DFT (r2SCAN) gives the (111) face of CuNbO3 (C2/m) (remark: perhaps lowered by a distortion) a γ_surf of 0.6 J/m^2.
DFT (r2SCAN) gives the (101) face of chalcopyrite ZnGeSb2 (I-42d) (remark: may be polar) a γ_surf of 0.6 J/m^2.
DFT (r2SCAN) gives the (100) face of SrLa2O4 (Pnma) a γ_surf of 0.8 J/m^2.
DFT (r2SCAN) predicts that the (041) face of MgZr8 (Cmcm) has a γ_surf of 1.7 J/m^2.
DFT (r2SCAN) predicts that the (10-12) face of LaZnGa (P63/mmc) has a γ_surf of 0.8 J/m^2.
r2SCAN+rVV10 gives the (0001) face of Sc2Al (P63/mmc) a γ_surf of 1.6 J/m^2.
r2SCAN+rVV10 predicts that the (10-1) surface of LuSb15Br48 (Cm) has a γ_surf of 0.2 J/m^2.
DFT (r2SCAN) gives the (101) surface of TaBe12 (I4/mmm) a γ_surf of 2.4 J/m^2.
DFT (r2SCAN) predicts that the (001) face of marcasite-type RuN2 has a γ_surf of 1.5 J/m^2.
r2SCAN+rVV10 gives the (110) face of NaTlBi4 (Cmcm) (remark: perhaps lowered by a distortion) a γ_surf of 0.4 J/m^2.
DFT (r2SCAN) predicts that the (111) face of NaScP2S6 (Fdd2) (remark: may be polar) has a γ_surf of 0.3 J/m^2.
DFT-PBEsol gives the (010) face of SrBiVO5 (P-1) a γ_surf of 0.6 J/m^2.
DFT (r2SCAN) gives the (-314) surface of Mg8Hg3ZnS12 (P1) a γ_surf of 0.6 J/m^2.
DFT (r2SCAN) predicts that the (100) face of WN2 (Fd-3m) has a γ_surf of 1.1 J/m^2.
DFT (r2SCAN) gives the (001) face of Sr2Cu3O5 (Cmmm) a γ_surf of 1.0 J/m^2.
DFT-PBEsol predicts that the (113) face of TaNbW (Fmm2) has a γ_surf of 2.8 J/m^2.
DFT (r2SCAN) predicts that the (001) face of Sr4IrZn3 (Pm) has a γ_surf of 0.6 J/m^2.
DFT (r2SCAN) predicts that the (111) face of Sc6Ni2Ge (Immm) (ISPIN = 1) has a γ_surf of 1.4 J/m^2.
r2SCAN+rVV10 gives the (10-11) face of 1T-GeTe2 a γ_surf of 0.2 J/m^2.
DFT (r2SCAN) predicts that the (310) face of Hf3TaN4 (Pm-3m) has a γ_surf of 2.0 J/m^2.
r2SCAN+rVV10 gives the (150) face of LaGaBiSb (C2221) a γ_surf of 0.8 J/m^2.
DFT (r2SCAN) gives the (115) face of Cu15ZnAl4 (P4/mmm) a γ_surf of 1.5 J/m^2.
r2SCAN+rVV10 predicts that the (210) surface of Ta6ReAu (Pm-3) has a γ_surf of 3.3 J/m^2.
DFT (r2SCAN) gives the (201) face of Ru5Si3 (Pbam) a γ_surf of 2.2 J/m^2.